| formula | space group | system | functional | remark | result |
|---|---|---|---|---|---|
| Tl2GeSe3 | P-1 | antimony-on-germanium substitution | r2SCAN+rVV10 with HSE06 band edges | - | (+1/-1) level relative to the valence band maximum 0.57 eV; (+1/-1) level's depth below the conduction band minimum 1.03 eV |
| L10 iron platinum | P4/mmm | dilute Zr solute | r2SCAN | it replaces Fe | enthalpy of solution at saturation 0.96 eV; ΔV 8.3 Å³ per solute atom; solute magnetic moment -0.2 μB |
| Ba3CaRu2O9(01-12) slab | P-3m1 | terminated by half a layer of O over BaRu | r2SCAN | - | γ_surf 0.94 J m⁻² |
| NbSiAs | P4/nmm | dilute V solute | r2SCAN | it replaces Nb; with a chemical potential of -1.68 eV for the replaced atom | E_sol relative to the pure solute element -0.92 eV |
| Li8TaNb7O24 | R3 | F on O's site, site 9b at 0.02 0.67 0.22 | r2SCAN with HSE06 band edges | further charges may be stable | unpaired electron number in the q = +1 state 0.00; unpaired electron number in the q = 0 state 1 |
| zinc-blende aluminium arsenide | - | migration of the palladium interstitial, q = 0 | HSE06 | The lowest form's or the saddle's largest moves, in the smaller cell and then in HSE06, add up to over 0.8 Å, so HSE06's value is less sure | E_m (3D) 0.07 eV |
| MgP2O6 (magnesium metaphosphate) | C2/c | oxygen monovacancy, Wyckoff position 8f (0.03, 0.38, 0.4) | r2SCAN with HSE06 band edges | further charges may be stable | (+2/+1) level relative to the valence band maximum 1.33 eV; (+2/+1) level's depth below the conduction band minimum 6.41 eV; (+1/0) level relative to the valence band maximum 2.03 eV; (+1/0) level's depth below the conduction band minimum 5.71 eV |
| CaSc2O4 | Cmcm | Sc vacancy | r2SCAN with HSE06 band edges | further charges may be stable | zero-phonon energy for electron capture at a centre of charge -2 2.65 eV; d_FC (electron capture, initial charge state -2) 1.09 eV; ⟨ħω⟩ (e⁻ capture, initial q = -2) 58 meV; lower bound on the Huang–Rhys factor S for electron capture in charge state -2 18.8; classical CC-diagram barrier to nonradiative electron trapping by a defect of charge -2 0.55 eV; emission peak energy for radiative electron capture in charge state -2 1.55 eV |
| Sr2Al6O11 | Pnnm | neutral aluminum monovacancy, Wyckoff position 8h (0.01, 0.43, 0.32), in the Al-rich limit | r2SCAN | - | ΔE_f 12.12 eV |
| TlCuHfS3(010) slab | Cmcm | terminated by Tl over 2 S, from the bulk band edges | r2SCAN | - | ionization potential (IP) 4.21 eV |
| L10 CoNi(101) slab | P4/mmm | terminated by CoNi over CoNi | r2SCAN | - | azimuthally averaged tensile surface stress 2.2 N/m |
| Zn2Sn2As3P | C2 | aluminum-on-tin substitution, optimal growth conditions for forming the defect | r2SCAN+rVV10 with HSE06 band edges | - | defect formation energy ΔH_D,q (q = 0, E_F = E_V) 0.69 eV; defect formation energy ΔH_D,q (q = -1, E_F = E_V) 0.71 eV |
| β-trisilicon tetranitride | - | boron-vacancy pair (B(Si)–V(N)) | HSE06 | B_Si–v_N(-2) has rearranged away from the named sites | binding energy for B(Si)′ + V(N)′ ⇌ (B(Si)-V(N))′′ (> 0 is attractive) -0.67 eV |
| 2H-MoTe2 | P63/mmc | Te on Mo's site | r2SCAN+rVV10 with HSE06 band edges | - | unpaired electron number in the q = +1 state 1; unpaired electron number in the q = 0 state 0.00; unpaired electron number in the q = -1 state 1 |
| Cu2ZnGeTeS3(20-1) slab | Cm | terminated by Cu2TeS over Ge, from the bulk band edges | HSE06 | - | ionization potential (IP) 5.82 eV |
| InGaS3 | Cmc21 | sulfur monovacancy, Wyck. 4a, frac. coords. 0 0.06 0.71, most defect-favoring growth limit | r2SCAN+rVV10 with HSE06 band edges | further charges may be stable | ΔH_f (E_F = E_VBM + E_g/2) 1.56 eV |